Computed values

formula, system, functional, remark, result
clean α-Al2O3(0001) surface, "C atom (bonded to H and 2 C, and to Al of the surface) of intact adsorbed thiophene, coverage 0.73 per nm²", HSE06 ΔSCF on r²SCAN+rVV10 geometries, "its lab check passed, but had no case like this", "core-level C 1s binding energy (from the vacuum level of the adsorbate-free surface, calibrated to one measured line) 290.78 eV"
bare Mo(110), "C atom (bonded to O and Ru, and to 3 Mo of the surface) of intact adsorbed RuCpEt(CO)2, coverage 0.89 per nm²", RPBE ΔSCF on r²SCAN+rVV10 geometries, "its lab check passed, but had no case like this", "core-level C 1s binding energy (from the Fermi level, calibrated to one measured line) 284.72 eV"
"silanol-terminated SiO2 (α-cristobalite, (101) face) with 4.9 single ≡Si–OH sites per nm²", "C atom (in a molecule with no bond to the surface; bonded to 2 H, N and C; one of 2 alike) of intact adsorbed SiMe3(NEt2), coverage 0.61 per nm²", r²SCAN ΔSCF on r²SCAN+rVV10 geometries, "its lab check passed, but had no case like this", "core-level C 1s binding energy (from the vacuum level of the adsorbate-free surface, calibrated to one measured line) 291.08 eV"
chlorine-passivated Si(100)-2×1 surface with a single Cl on every dimer atom, "C atom (in CH3; bonded to 3 H, and to Si of the surface) of reacted AlMe3 (split into C2H6AlCl (with Cl from the slab, with no bond to the surface) and CH3 (on Si)), coverage 0.85 per nm²", PBEsol ΔSCF on r²SCAN+rVV10 geometries, "its lab check passed, but had no case like this; other products may be lower", "core-level C 1s binding energy (from the vacuum level of the adsorbate-free surface, calibrated to one measured line) 289.36 eV"
adsorbate-free CoSi2(111) cut to expose an intact Si-Co-Si sandwich layer, "C atom (bonded to H, O and 2 C) of intact adsorbed iPrOH, coverage 0.91 per nm²", RPBE ΔSCF on r²SCAN+rVV10 geometries, "its lab check passed, but had no case like this", "core-level C 1s binding energy (from the Fermi level, calibrated to one measured line) 286.79 eV"
bare Ru(0001) surface, "C atom (in C4H11OSi; bonded to 3 H and Si, and to Ru of the surface) of reacted SiMe3(OEt) (split into C4H11OSi (on Ru) and CH3 (on Ru)), coverage 0.99 per nm²", RPBE ΔSCF on r²SCAN+rVV10 geometries, "its lab check passed, but had no case like this; other products may be lower", "core-level C 1s binding energy (from the Fermi level, calibrated to one measured line) 283.59 eV"
gaseous tetrakis(diethylamido)zirconium (Zr(NEt2)4), "C atom (bonded to 3 H and C; one of 8 alike), isolated molecule", HSE06 ΔSCF on r²SCAN+rVV10 geometries, "its lab check passed, but lacked some of these elements", "core-level C 1s binding energy (from the vacuum level, calibrated to one measured line) 289.97 eV; core-level C 1s binding-energy shift (relative to C bonded to 4 H in gaseous CH4) -0.87 eV"
amorphous HfO2 with 6.7 OH groups/nm², "C atom (bonded to O and 2 C; one of 2 alike) of intact adsorbed acetylacetone (enol), coverage 0.84 per nm²", PBEsol ΔSCF on r²SCAN+rVV10 geometries, "its lab check passed, but had no case like this; one small patch, and a learned potential made the glass; less sure, as electrons probably drifted into a level that the hole pulls down", "core-level C 1s binding energy (from the vacuum level of the adsorbate-free surface, calibrated to one measured line) 292.12 eV"
β-Si3N4(0001) surface with 6.0 NH2 and 6.0 NH groups per nm², "C atom (bonded to H, 2 C and Mg; one of 7 alike) of intact adsorbed MgCp2, coverage 0.67 per nm²", HSE06 ΔSCF on r²SCAN+rVV10 geometries, "its lab check passed, but had no case like this; partly dissociated, with a bond stretched by over 18%", "core-level C 1s binding energy (from the vacuum level of the adsorbate-free surface, calibrated to one measured line) 288.02 eV"
Ir(111) with one fcc-bound O atom per four top-layer Ir atoms (2×2 periodicity), "C atom (in C5H4N; bonded to H, N and C) of reacted pyridine (split into C5H4N (on Ir and O) and H (on Ir)), coverage 0.98 per nm²", PBEsol ΔSCF on r²SCAN+rVV10 geometries, "its lab check passed, but had no case like this; other products may be lower", "core-level C 1s binding energy (from the Fermi level, calibrated to one measured line) 284.67 eV"
clean NiSi(010) slab (Miller indices referred to the Pnma cell with b shortest), "C atom (bonded to 2 H, C and Al; one of 2 alike) of intact adsorbed AlEt3, coverage 0.89 per nm²", PBEsol ΔSCF on r²SCAN+rVV10 geometries, "its lab check passed, but had no case like this; the thin slab distorts; the surface is metastable, as it has a lower form; at best metastable, as a reacted form is lower", "core-level C 1s binding energy (from the Fermi level, calibrated to one measured line) 283.18 eV"
gaseous triethylamine (NEt3), "C atom (bonded to 2 H, N and C; one of 3 alike), isolated molecule", RPBE ΔSCF on r²SCAN+rVV10 geometries, -, "core-level C 1s binding energy (from the vacuum level, calibrated to one measured line) 290.98 eV; core-level C 1s binding-energy shift (relative to C bonded to 4 H in gaseous CH4) 0.14 eV"